## wurtzite aluminium nitride, (V_Al + Ge_Al) complex, charge +1, spin 3/2, about Cs symmetry, nucleus: Al with 4 N at 1.87 to 1.88 Å, 1.88 Å from the atom with the most spin, mean of 2 alike
r2SCAN on HSE06 geometries results
remark: the isotropic part lacks core polarization
²⁷Al Fermi contact coupling A_iso: -9.57 MHz
b(²⁷Al) = (A_∥ − A_iso)/2: 0.34 MHz

## α-aluminium oxide, (Zn_Al + C_Al) complex, charge -1, spin 1/2, about C1 symmetry, nucleus: Al with 6 O at 1.75 to 2.06 Å, 3.1 Å from the atom with the most spin
PBEsol on HSE06 geometries results
remark: the isotropic part lacks core polarization
²⁷Al Fermi contact coupling A_iso: 30.3 MHz
b(²⁷Al) = (A_∥ − A_iso)/2: 2.10 MHz